r2SCAN, with independent particles gives Sc5AsSe4 (space group Immm) a film extinction coefficient at 365 nm of 1.07 and a thin-film refractive index (n) at λ = 365 nm of 2.51.